{"compound": "Ir1 Pt3 Si2", "space_group": "#8", "method": "PET-OMat-S (machine-learned potential)", "shear modulus (Hill average) [GPa]": 78.99, "Young's modulus (Hill average) [GPa]": 211.5, "Poisson's ratio (Hill average)": 0.339, "longitudinal speed of sound in a polycrystal [km/s]": 4.661, "transverse speed of sound in a polycrystal [km/s]": 2.300, "elastic Debye temperature [K]": 308.7}
{"compound": "Ag1 Cs4 O2 Rb1 Te1", "space_group": "#123", "method": "MACE-MPA-0 (machine-learned potential)", "shear modulus (Hill average) [GPa]": 7.98, "Young's modulus (Hill average) [GPa]": 21.04, "elastic constant C11 [GPa]": 31.18, "elastic constant C12 [GPa]": 11.57, "elastic constant C13 [GPa]": 12.34, "elastic constant C33 [GPa]": 39.24}
{"compound": "S2 Te2 Ti1 W1", "space_group": "#187", "method": "LDA", "lowest optical phonon at the zone centre (negative if imaginary) [cm⁻¹]": 34.50}
{"compound": "MgCd3At8", "space_group": "I-42m", "method": "r2SCAN+D3(BJ)", "energy of formation [eV/atom]": -0.88}
{"compound": "Ca1 Ga2 S2 Te2", "space_group": "#5", "method": "PBEsol", "volume [Å³/atom]": 28.1}
{"compound": "As1 Br1 S1", "space_group": "#11", "method": "r2SCAN+D4", "hole mass (harmonic mean over directions) [m_e]": 1.162}
{"compound": "ordered AlP₀.₂As₀.₂Sb₀.₆", "space_group": "#44", "system": "pressure: 3 GPa", "method": "PBEsol", "remark": "doubtful", "static permittivity": 12.4}
{"compound": "Cr1 Ta5", "space_group": "#123", "method": "MACE-MPA-0 (machine-learned potential)", "volume [Å³/atom]": 17.1}
{"compound": "ordered VZr₀.₅Ti₀.₅N₂", "space_group": "#65", "method": "PBEsol", "remark": "not the ground state; doubtful", "bulk modulus [GPa]": 302}
{"compound": "orthorhombic MgSiN₂", "space_group": "#33", "system": "ε_biax = -0.8% in the (001) plane", "method": "PBEsol", "calculated band gap [eV]": 4.15, "experiment": "unstrained MgSiN2 (Pna21): band gap 5.6 eV (X-ray emission and absorption)"}
{"compound": "Cl1 F2 K1", "space_group": "#166", "method": "r2SCAN+D4", "mean electron mass [m_e]": 1.35}
{"compound": "isokite (CaMgPO₄F)", "system": "+2.25% [100]/[010] shear strain", "method": "r²SCAN", "remark": "without LO-TO splitting", "top optical phonon [cm-1]": 1066}
{"compound": "Ag1 Au1 O2", "space_group": "#47", "method": "PET-OMAD-S (machine-learned potential)", "volume [Å³/atom]": 14.8}
{"compound": "Al2 Bi1 O8 Sb1", "space_group": "#71", "method": "HISS+SOC", "volume [Å³/atom]": 10.4}
{"compound": "Al1 Au1 Ti1", "space_group": "#216", "method": "HSE06", "calculated band gap [eV]": 1.11}
{"compound": "MgZrIrTl", "space_group": "F-43m", "method": "r2SCAN+rVV10", "hole mass (harmonic mean over directions) [m_e]": 0.476}